crystal, space group, system, functional, remark, result
a-InGaZnO4 with 6.9 surface OH sites per nm², -, "band of the bend of OH bonded to two Zn (the higher in wavenumber of 2 such; one mode per cell) at the reacting site after the step O-H* + O-AlMe2* → (O)2AlMe* + CH4 (earlier: AlMe3 monomer binds at O-H and loses Me as CH4), 1.2 nm² cell", DFT-PBEsol, "not checked against measurements; one small patch, and a learned potential made the glass; another conformer than in r2SCAN+rVV10; the product may have lower forms; rough, from few k-points", IR intensity per cell summed over both in-plane directions 130 km/mol
conversion of the ring species cyclo[CH(O)CHCHCHCHCH]* to cyclo[CCHCH(O)CHCHCH]* with release of H* onto W(110), -, -, RPBE//rev-vdW-DF2, not checked against measurements, ΔE_rxn (species adsorbed separately) -0.48 eV
monoclinic Ga2O3, -, "selenium substituting for oxygen (Se(O)), charge +1, spin 1/2, on the O site with 3 Ga at a mean 1.91 Å, about C1 symmetry, nucleus: Ga with 3 O at 1.81 to 1.83 Å and 1 Se at 2.32 Å, 2.32 Å from the atom with the most spin", DFT-HSE06, this charge is never the stable one; the isotropic part lacks core polarization, Fermi contact term for ⁶⁹Ga -41.1 MHz; dipolar hyperfine coupling T(⁶⁹Ga) (A∥ = A_iso + 2T) -1.40 MHz
wurtzite GaN, P63mc, "Fe on Ga's site next to S on N's site, in its lowest form at each charge", DFT-HSE06, not checked against measurements, "CTL (+1/0) referenced to the valence band edge, cell volume changed hydrostatically by -1.5% 1.892 eV; CTL (+1/0) referenced to the valence band edge, cell volume changed hydrostatically by +1.5% 1.863 eV; ε(+1/0) − E_VBM at -2% biaxial (001) strain 1.834 eV; ε(+1/0) − E_VBM at +2% biaxial (001) strain 1.765 eV; CTL (+1/0) from the valence band edge at -1% strain, [100] uniaxial loading, most favourable orientation 1.829 eV; CTL (+1/0) from the valence band edge at +1% strain, [100] uniaxial loading, most favourable orientation 1.839 eV"
a Ga vacancy near the interface of HfO2 on GaAs(110), -, "1.1 Å into the GaAs from interface 2, the lower (110) face of GaAs against HfO2, at a site bonded to 3 As + 1 O", TASK, one site in one model; a metastable level in HSE06; includes a wider rearrangement of the stack; the defect moves or rebonds away from this site; not converged with the cell's size; the same calculation in HSE06 missed its lab check, thermodynamic charge transition level ε(-1/-2) referenced to the GaAs valence band maximum 1.03 eV
Si, -, "tin–copper complex (Sn(Si)–Cu(i)), charge 0, spin 1/2, about C2v symmetry, nucleus: Cu with 9 Si at 2.44 to 2.79 Å and 1 Sn at 2.77 Å, part of the defect and with the most spin", DFT-HSE06, not checked against measurements; probably depends on the cell's size, ⁶³Cu NQCC (eQV_zz/h) 4.44 MHz; asymmetry of the EFG tensor 0.32
α-quartz GeO2, P3121, "Ti migration by the interstitial mechanism, path: the lowest for long-range travel along one line, charge +4", DFT-PBEsol, not checked against measurements, migration energy ΔEm 1.13 eV
(101)-oriented alpha-cristobalite SiO2 with 4.9 Q3 Si-OH surface sites per nm², -, "band of the antisymmetric Ru-C stretch of CH bonded to two C and Ru (mixed with the skeletal bend at CH bonded to two C and Ru; one mode per cell) at the reacting site before the step O-Ru(C5H5)* + HCOOH → O-Ru(O2CH)* + CpH (earlier: RuCp2 binds at O-H and loses Cp as CpH), 1.6 nm² cell", DFT-PBEsol, "not checked against measurements; rough, from few k-points", IR intensity per cell summed over both in-plane directions 4.8 km/mol
CH2CHNCH2/NiAl(100) (Al-terminated), -, -, detailed balance with unit sticking on RPBE//rev-vdW-DF2, the same calculation in rev-vdW-DF2 missed its lab check on binding energies, log10 of the thermal desorption rate constant k_des in s⁻¹ at 200 °C -5.9; log10 of the thermal desorption rate constant k_des in s⁻¹ at 300 °C -1.6; log10 of the thermal desorption rate constant k_des in s⁻¹ at 400 °C 1.4
ZnSe, -, "arsenic substituting for selenium (As(Se)), in its lowest form at each charge", DFT-r2SCAN, not checked against measurements, "relaxation volume of the defect with charge -1, electron chemical potential at the VBM -0.1 Å3; relaxation volume at charge -1, Fermi level at the bottom of the conduction band -10.7 Å3; dE_f/dε_∥ ((001) biaxial strain, tension positive, charge state -1, EF = E_VBM) 0 meV/%; strain sensitivity of the charged-state formation energy at the VBM, q = -1, uniaxial tensile stress along [110], signed per unit tensile strain 0 meV/%"
m-ZrO2, -, "chlorine–scandium complex (Cl(O)–Sc(Zr)), charge +1, spin 1/2, on the O site with 3 Zr at a mean 2.09 Å, about C1 symmetry, nucleus: O with 4 Zr at 2.16 to 2.27 Å, 2.82 Å from the atom with the most spin", PBEsol on HSE06 geometries, this charge is never the stable one, ¹⁷O isotropic hyperfine coupling constant -2.95 MHz; ¹⁷O anisotropic HFCC A_aniso (A∥ = A_iso + 2A_aniso) -4.67 MHz; electric quadrupole interaction constant eQV_zz/h of O-17 -0.87 MHz; Voronoi atomic spin population ρ 0.028 electrons
bare CoSi2(111) slab whose topmost trilayer is Si–Co–Si, -, "surface Co atom (bonded to 6 Si, and to Cl of the adsorbate; 0.6 Å below the adsorbate-free surface's top heavy atom) beside reacted PCl3 (split into P (on Co and Si), 2 × Cl (on Si) and Cl (on Co and Si)), coverage 0.91 per nm²", PBEsol ΔSCF on r²SCAN+rVV10 geometries, "its lab check passed, but had no case like this; its calibration, in a metal, may not carry over; other products may be lower", "Co 2p3/2 binding energy (referenced to the Fermi level, calibrated to one measured line) 778.22 eV"
tetragonal Nb4N3, "I4/mmm, #139", "O at a vacancy trap on the N sublattice, the lowest of the inequivalent N sites", RPBE on rescaled r²SCAN geometries, "not checked against measurements; the lowest interstitial has a host atom off its site, which may take a high barrier to reach; in the undisturbed crystal it would dissolve less, bind to vacancies more strongly and perhaps move faster", log10 of the vacancy-to-host-atom ratio at which half of the oxygen is trapped at 100 °C -14.2; log10 of the vacancy-to-host-atom ratio at which half of the oxygen is trapped at 400 °C -7.8; log10 of the vacancy-to-host-atom ratio at which half of the oxygen is trapped at 800 °C -4.8
Mo(110) with no preadsorbed species, -, "band of the bend of CH bonded to two C and two Mo (mixed with the skeletal bend at CH bonded to two C and two Mo; the 7th highest in wavenumber of 7 such; 3 modes per cell) at the reacting site after the step RuCp2 → Ru(C5H5)* + C5H5*, 1.1 nm² cell", DFT-PBEsol, such values missed their lab check in r2SCAN+rVV10; the product may have lower forms, ω_harm (intensity-weighted mean) 728 cm-1
a single Ti adatom on Ti(0001) under 3% of biaxial compression, -, -, r²SCAN+rVV10, this method missed its lab check on metal adatoms; the clean slab's structure differs between functionals, "adatom adsorption energy E_ads (gas-phase atom as zero, negative if bound) -4.435 eV"
O₂Si≡Si• centre near the SiO2/Si(110) interface, -, "1.4 Å into the amorphous SiO2 from interface 1, total charge 0, reaction: Si-F + H2O → Si-OH + HF", DFT-r2SCAN, one path at one site in one model; a route with other bond changes is lower; not checked against measurements, Ea (forward) 1.81 eV
"bond-breaking attack by aqueous HF, with H3O⁺ present, on the In–O bond of the In-silicate model cluster In(OH)2(H2O)–OSi(OH)3", -, "3 further explicit waters, etchant at 1 mol/L, its parts already together, a path on which the metal first binds the new group", ωB97M-V/SMD//B3LYP-D4, "this method missed its lab check; includes the metal's uptake of water; the metal may hold too few waters; forms with a further bridge, which can be much lower, were left out", "Gibbs energy change ΔG for forming the prereaction complex from the separated reactants at 25 °C -100.7 kJ/mol; ΔG of TS1 for In-F bond formation at 25 °C with respect to the separate reactants -81.5 kJ/mol; free-energy difference at 25 °C (first intermediate, with the bond intact and a non-water entering group attached to the metal, minus separated reactants) -110.6 kJ/mol; TS2 free energy vs. free reactants (2 H transfers, 25 °C) -84.4 kJ/mol; ΔG(separated reactants → Int2) at 25 °C, with the bond still intact and a new ligand other than water on the metal -90.1 kJ/mol; free energy at 25 °C of the third activated complex (cleavage of the In-O bond) with the separated reactants taken as zero -71.8 kJ/mol"
tetragonal Al3Hf, "I4/mmm, #139", "freestanding nanowire (growth direction [100], diameter 1.15 nm), D022 structure, 24 atoms per repeat, as Al18Hf6", DFT-r2SCAN, partly reconstructed from the ideal cut, mean bond-length relaxation (d_relaxed − d_ideal)/d_ideal from the ideal cut -1.4 %; maximum internuclear distance across the wire 10.5 Å
"substrate-free Hf0.5Zr0.5O2 film 8 cation layers thick, cut parallel to the (112) plane of the tetragonal P42/nmc crystal", -, "indexed on a 3.6 × 3.6 × 5.2 Å cell, Hf and Zr in alternate planes, with 1 HCl taken up on each face per 37 Å² cell", PBEsol on r²SCAN+rVV10 geometries, not checked against measurements; it may have no barrier to the lower form; only metastable, "surface formation energy (mean of both faces, relative to the crystal and free HCl at 0 K) 0.6 J/m^2; relative energy ΔE taking the bulk m-phase (P21/c) and isolated HCl at 0 K as zero 265.0 meV per cation"
reaction Ti(N(CH3)2)2Cl2* → Ti(N(CH3)2)2Cl* + Cl* on Al-terminated Al3Ti(110) precovered with 8.6 C per nm², -, 1.4 nm² cell, optB88-vdW//rev-vdW-DF2, "this method puts whole depositions too far uphill; the surface itself rearranges; the layer rearranges into a lower form than its reference; it may split as it lands; the layer rearranges into a higher form than its reference, and a lower one may exist; an adsorbed state may be short-lived; the layer has a lower arrangement that the search missed; may include a further rebuilding of the surface", ΔE_rxn (species adsorbed separately) -0.75 eV
F-terminated α-Al2O3(0001) (10.2 F/nm²), -, "reaction Al(acnac)2* + F* + Hacnac(g) → Al(acnac)3* + HF(g) (acnac = 4-iminopent-2-en-2-olate) at a top Al atom (originally bonded to 3 F and 3 O), in a rebuilt form of the surface, 1.37 nm² cell", ωB97M-V//r²SCAN+rVV10, "not checked against measurements; a state may be metastable; crowded by its periodic images; the surface has many rebuilt forms, and lower ones may exist", ΔE of ligand uptake -0.13 eV
reaction Ru(dmpd)2* → Ru(CH3C(CH)CHC(CH2)CH3)(dmpd)* + H* on Ru(0001) precovered with 5.0 O per nm², -, "1.59 nm² cell, dmpd: 2,4-dimethylpentadienyl", optB88-vdW//rev-vdW-DF2, the same calculation in rev-vdW-DF2 missed its lab check on clean surfaces' barriers, "activation energy (Ea) relative to the adsorbed reactant state 0.35 eV; ETS(covered) − ETS(clean), both relative to the gas phase 0.19 eV"
V_Si + 3 H near the Si4O5N2/Si(001) interface, -, 3.4 Å into the Si from interface 1, TASK, one site in one model; one charge is only metastable; the same calculation in HSE06 missed its lab check, "ε(+1/0) − E_VBM, Si -0.13 eV"
zinc-blende AlP, -, "manganese substituting for aluminum (Mn(Al)), with the pure elements as reservoirs", DFT-HSE06, a hybrid suits this metal reservoir poorly; not checked against measurements, "formation energy with the Fermi level at midgap 0.78 eV; defect charge state q (EF at midgap) -1 e; defect formation energy ΔHD,q (q = +1, EF = EV) 1.08 eV; defect formation energy ΔHD,q (q = 0, EF = EV) 1.25 eV; defect formation energy ΔHD,q (q = -1, EF = EV) 1.92 eV"
"amorphous multicomponent oxide with In, Ga and Zn cations in a mole ratio of 1:4:1", -, "In atom (bonded to 5 O and 1 H; to 6 O without the defect; 2.00 Å from the defect) at an O vacancy holding one H (charge -1; as H on metal; the missing O was bonded to 1 In, 1 Ga and 2 Zn; nearest metals Zn at 1.9 Å, Zn at 2.0 Å, Ga at 2.2 Å, In at 2.2 Å and Ga at 3.4 Å)", DFT-r2SCAN, "such values missed their lab check, which had only other elements; a learned potential made the glass; metals trap two of the electrons, and in HSE06 such forms are almost never as stable as charge +1; includes a lasting rearrangement of the glass", nuclear quadrupole interaction constant C_Q(¹¹⁵In) 247 MHz; asymmetry ηQ of the quadrupole coupling tensor 0.84
CH3C(CH2)NCHCH on (010)-oriented NiSi with a mixed Ni/Si terminating layer (crystal axes chosen so that b < a < c), -, -, rev-vdW-DF2, -, q_Bader(ads) -1.54 e; adsorption-induced work function shift Δφ for a surface area of 1.16 nm² per adsorbate -1.13 eV; highest harmonic vibrational frequency of the adsorbate 3052 cm-1
diamond-cubic Ge, Fd-3m, "B on Ge's site next to S on Ge's site, at the measured lattice, charge +1, atom: Ge with 1 S at 2.43 Å and 3 Ge at 2.45 to 2.47 Å, 2.4 Å from the defect", PBEsol ΔSCF on r²SCAN geometries, "such values missed their lab check; one k-point can split like atoms by about 0.3 eV; less sure, as charge may have moved towards the hole", Ge 2p core-level binding energy shift from the defect-free crystal 0.67 eV
BPSG with an atomic ratio B:P:Si = 3:2:14 (modeled as Si28B6P4O75), -, "reaction Si-O + HCl → Si-Cl + H-O of one molecule with one Si-O bond, at one 1.61 Å bond picked for a low transition state, with the attacked Si bonded to 4 O, and the leaving O to 2 Si at an angle of 140° to the bond", transition-state theory on r²SCAN+rVV10, not checked against measurements; the glass is a bond-switching model; the highest of 2 saddles; the attacked bond doesn't fully break; no tunnelling or back reaction, "log10 of the frequency factor in s⁻¹ at 900 °C, zero-point term included 12.3"
orthorhombic HfO2, "Pca21, #29", "aluminum–nitrogen complex (Al(Hf)–N(O)), charge +3, spin 1/2, on the O site with 3 Hf at a mean 2.10 Å, about C1 symmetry, nucleus: O with 1 Al at 1.89 Å and 3 Hf at 2.15 to 2.26 Å, 2.59 Å from the atom with the most spin", DD-PBE0 on HSE06 geometries, the electron may be partly the host's own, ¹⁷O isotropic hyperfine coupling constant -0.53 MHz; ¹⁷O anisotropic HFCC A_aniso (A∥ = A_iso + 2A_aniso) -2.10 MHz; electric quadrupole interaction constant eQV_zz/h of O-17 -1.98 MHz; Voronoi atomic spin population ρ 0.011 electrons
amorphous In2O3, -, "one H2 molecule, at one cell's bottleneck, in a ring of 4 In and 4 O atoms, centred 1.74 Å from the nearest atom of the undisturbed glass, closest contact H to O 1.67 Å", r²SCAN+rVV10, "not checked against measurements; a learned potential made the glass; bonds of the glass change; for the intact gas, which may also react with the glass", "overall permeation barrier along the optimal minimum-energy path (MEP) through the glass, referenced to the isolated gas species 2.04 eV; ETS − E_min for diffusion (TS: highest point of the easiest path through the glass, min: lowest-energy site) 2.13 eV; zero-point energy (ZPE) correction to the energy barrier for permeation 0.16 eV"
bare Ta(110), -, "ordered monolayer of the thiol C11H25NS (R-SH → RS* + ½ H2, R = 11-aminoundecyl)", rev-vdW-DF2, "not checked against measurements; a small difference, which magnifies errors", differential reaction energy per molecule from 3.72 to 4.35 molecules/nm² (negative = favorable) -3.3 eV; differential reaction energy per molecule from 4.35 to 5.21 molecules/nm² (negative = favorable) -3.0 eV
near-surface diffusion of N deeper into Al/Ru-terminated RuAl(110), -, "the most weakly bound atom of an adsorbed layer of 5.3 N atoms/nm² (4 per cell), with the others left on the surface, from its most stable site on the surface to that up to 2.15 Å deep", r²SCAN+rVV10 on rescaled rev-vdW-DF2 geometries, not checked against measurements; the slab may have a lower magnetic state, overall ΔE‡ (no ZPE correction) 1.47 eV